DFT results

Within r2SCAN+rVV10, Bi₄In₂CaSr₂ (C2/m) is found to have a states at the Fermi level per eV per atom of its element (Sr 4d) of 0.14, a states at the Fermi level per eV per atom of its element (Ca 3d) of 0.13, a states at the Fermi level per eV per atom of its element (In 5s) of 0.21, a states at the Fermi level per eV per atom of its element (In 5p) of 0.11, a states at the Fermi level per eV per atom of its element (Bi 6s) of 0.024 and a states at the Fermi level per eV per atom of its element (Bi 6p) of 0.24.
Within r²SCAN, Sn₃In₇ (C2/m) is found to have a states at the Fermi level per eV per atom of its element (In 5s) of 0.11, a states at the Fermi level per eV per atom of its element (In 5p) of 0.29, a states at the Fermi level per eV per atom of its element (Sn 5s) of 0.071 and a states at the Fermi level per eV per atom of its element (Sn 5p) of 0.34.
Within r2SCAN+rVV10, BiPtLa₃ (Pnma) is found to have a states at the Fermi level per eV per atom of its element (La 5d) of 0.94, a states at the Fermi level per eV per atom of its element (La 4f) of 0.085, a states at the Fermi level per eV per atom of its element (Pt 5d) of 0.088, a states at the Fermi level per eV per atom of its element (Bi 6s) of 0.014 and a states at the Fermi level per eV per atom of its element (Bi 6p) of 0.10.
AlNb₂HfC₂ (P6₃/mmc) was studied in r²SCAN, where its states at the Fermi level per eV per atom of its element (Hf 5d) equals 0.16, its states at the Fermi level per eV per atom of its element (Nb 4d) equals 0.51, its states at the Fermi level per eV per atom of its element (Al 3p) equals 0.066 and its states at the Fermi level per eV per atom of its element (C 2p) equals 0.11.
Within r²SCAN, ZnAu₂La₂ (C2/m) is found to have a states at the Fermi level per eV per atom of its element (La 5d) of 1.32, a states at the Fermi level per eV per atom of its element (La 4f) of 0.16, a states at the Fermi level per eV per atom of its element (Au 5d) of 0.064 and a states at the Fermi level per eV per atom of its element (Zn 3d) of 0.008.
Within r²SCAN, Ni₁₅Fe₄Hf (P4/mmm) is found to have a states at the Fermi level per eV per atom of its element (Hf 5d) of 0.22, a states at the Fermi level per eV per atom of its element (Fe 3d) of 0.24 and a states at the Fermi level per eV per atom of its element (Ni 3d) of 0.58.
Rh₆HfMg₅ (Cmmm) was studied in r²SCAN, where its states at the Fermi level per eV per atom of its element (Hf 5d) equals 0.27 and its states at the Fermi level per eV per atom of its element (Rh 4d) equals 0.45.
Within r²SCAN, La₂GeSi₂ (C2/m) is found to have a states at the Fermi level per eV per atom of its element (La 5d) of 0.55, a states at the Fermi level per eV per atom of its element (La 4f) of 0.083, a states at the Fermi level per eV per atom of its element (Ge 4s) of 0.091, a states at the Fermi level per eV per atom of its element (Ge 4p) of 0.18 and a states at the Fermi level per eV per atom of its element (Si 3p) of 0.19.
Mg2In3Ga (Pmm2) was studied in r²SCAN, where its states at the Fermi level per eV per atom of its element (In 5s) equals 0.081, its states at the Fermi level per eV per atom of its element (In 5p) equals 0.47, its states at the Fermi level per eV per atom of its element (Ga 4s) equals 0.078 and its states at the Fermi level per eV per atom of its element (Ga 4p) equals 0.47.
V₂NbSe₂S₄ (P3m1) was studied in r2SCAN+rVV10, where its states at the Fermi level per eV per atom of its element (Nb 4d) equals 0.50, its states at the Fermi level per eV per atom of its element (V 3d) equals 0.34, its states at the Fermi level per eV per atom of its element (Se 4p) equals 0.10 and its states at the Fermi level per eV per atom of its element (S 3p) equals 0.026.
Ga₆RuLa (P4/mmm) was studied in r²SCAN, where its states at the Fermi level per eV per atom of its element (La 5d) equals 0.41, its states at the Fermi level per eV per atom of its element (La 4f) equals 0.14, its states at the Fermi level per eV per atom of its element (Ru 4d) equals 0.91, its states at the Fermi level per eV per atom of its element (Ga 4s) equals 0.028 and its states at the Fermi level per eV per atom of its element (Ga 4p) equals 0.26.
AlZn₃Ca₃ (C2/m) was studied in r²SCAN, where its states at the Fermi level per eV per atom of its element (Ca 3d) equals 0.58, its states at the Fermi level per eV per atom of its element (Zn 3d) equals 0.007 and its states at the Fermi level per eV per atom of its element (Al 3p) equals 0.50.